gas-phase dissociative ionization e⁻ + W(CO)5(NCMe) → W(CO)5 + MeCN⁺ + 2 e⁻, NCMe: acetonitrile
functional: B2GP-PLYP-D3(BJ)//ωB97X-D3(BJ)
remark: not checked against measurements
0 K thermochemical threshold energy: 13.71 eV

gas-phase dissociative electron attachment e⁻ + GaF3(NCMe) → GaF2(NCMe) + F⁻, NCMe: acetonitrile
functional: B2GP-PLYP-D3(BJ)//ωB97X-D3(BJ)
remark: not checked against measurements
0 K thermochemical threshold energy: 2.32 eV

gas-phase dissociative ionization e⁻ + SiEt2Cl2 → SiEt2Cl⁺ + Cl + 2 e⁻
functional: CCSD(T)//ωB97X-D3(BJ)
remark: not checked against measurements
0 K thermochemical threshold energy: 11.51 eV

gas-phase dissociative ionization e⁻ + HfCp2Me → HfCpMe⁺ + Cp + 2 e⁻
functional: PBE0-D3(BJ)//ωB97X-D3(BJ)
remark: not checked against measurements
0 K thermochemical threshold energy: 10.59 eV

the gas-phase ion-pair formation e⁻ + TeI4 → TeI3⁺ + I⁻ + e⁻
functional: ωB97M-V//ωB97X-D3(BJ)
remark: not checked against measurements
0 K thermochemical threshold energy: 5.29 eV

gas-phase ion-pair formation e⁻ + HfCp2H2 → HfCp2H⁺ + H⁻ + e⁻
functional: r²SCAN-D4//ωB97X-D3(BJ)
remark: not checked against measurements
0 K thermochemical threshold energy: 8.15 eV

gas-phase dissociative ionization e⁻ + PhCF3 → C7H5F2⁺ (SMILES F[C](F)c1ccccc1) + F + 2 e⁻, parent molecule: trifluoromethylbenzene
functional: r²SCAN-D4//ωB97X-D3(BJ)
0 K thermochemical threshold energy: 11.82 eV

OH⁺ + SiF(OH) + 2e⁻ fragmentation channel of gas-phase SiF(OH)<sub>2</sub> under electron impact
functional: ωB97M-V//ωB97X-D3(BJ)
remark: not checked against measurements
0 K thermochemical threshold energy: 16.16 eV